Calculated properties

PBEsol gives Bi1 K3 Mg2 O6 (C2/m) an elastic Debye temperature of 460.3 K. PBEsol gives Cr2 Nb1 Si1 (Ama2) an elastic Debye temperature of 588.5 K. PBEsol gives Mg4ZnSe5 (R3m) an elastic Debye temperature of 243.4 K. PBEsol gives Cu1 Mo3 Nb3 Ru1 (Pmm2) an elastic Debye temperature of 409.8 K. PBEsol predicts that Ti3Ir2NiZnAl2 (Amm2) has an elastic Debye temperature of 405.7 K. HSE06 gives Ga3 Hf2 Zr1 (Cmmm) an elastic Debye temperature of 320.8 K. PBEsol predicts that C1 Nb1 W1 (P3m1) has an elastic Debye temperature of 511.7 K. HSE06 predicts that NiLi3 (P4/mmm) (remark: doubtful: it relaxed to a cell whose proportions differ from the given one's by over 8%) has an elastic Debye temperature of 273.8 K. PBEsol gives MgNiGa (I4mm) an elastic Debye temperature of 381.4 K. r²SCAN predicts that Ba1 Cs1 I1 O6 Sr1 (R3) has an elastic Debye temperature of 268.7 K. HSE06 gives Li1 N2 V1 (I4̄2d) an elastic Debye temperature of 613.1 K. PBEsol gives Mg1 Nb1 Ti2 (P4/mmm) an elastic Debye temperature of 326.7 K. PBEsol predicts that ordered CsSrP₀.₅As₀.₅ (P4mm) has an elastic Debye temperature of 146.1 K. HSE06 gives In1 O4 W1 (P2₁/c) an elastic Debye temperature of 444.8 K. HSE06 gives Ni5 Ta1 (Cmmm) an elastic Debye temperature of 416.1 K. PBEsol predicts that Cd1 Pb2 S2 Se1 (P3̄m1) has an elastic Debye temperature of 207.8 K. PBEsol predicts that N5 Nb4 Ti1 (Amm2) has an elastic Debye temperature of 781.7 K. PBEsol gives Cs1 Te2 Y1 (P6₃/mmc) an elastic Debye temperature of 177.2 K. HSE06 gives Ca2 Ga1 Pt2 (Immm) an elastic Debye temperature of 256.2 K. PET-OMAD-S (machine-learned potential) predicts that ordered KC₂N₂I₀.₅Br₀.₅ (C2/m) has an elastic Debye temperature of 144.4 K. PBEsol predicts that SnGe2Si2 (R3m) has an elastic Debye temperature of 361.0 K. optB88-vdW predicts that L12 VPd₃ has an elastic Debye temperature of 379.1 K. r²SCAN gives Bi1 Ca2 I1 (R3̄m) an elastic Debye temperature of 176.1 K. PBEsol gives As2 Be1 Rb4 (R3̄m) an elastic Debye temperature of 148.0 K. PBEsol predicts that Cs1 F6 K1 Zr1 (P312) has an elastic Debye temperature of 175.0 K. PBEsol predicts that Ge3 Pd3 Ti2 W1 (Amm2) has an elastic Debye temperature of 379.8 K. PBEsol predicts that Pb3 Se2 Te2 Zn1 (Amm2) has an elastic Debye temperature of 164.8 K. PBEsol predicts that TeSe3O8 (C2) has an elastic Debye temperature of 276.2 K. HSEsol gives Ag2 S3 Sb1 (Imm2) (remark: doubtful: it relaxed to a cell whose proportions differ from the given one's by over 8%) an elastic Debye temperature of 204.1 K. MACE-MPA-0 (machine-learned potential) gives Y2MoWO8 (C2) an elastic Debye temperature of 436.5 K. PBEsol gives ordered In₀.₅Al₀.₅P₀.₅As₀.₅ (P4̄m2) an elastic Debye temperature of 328.9 K. PBEsol predicts that I3 K2 Na1 (P3̄m1) has an elastic Debye temperature of 138.2 K.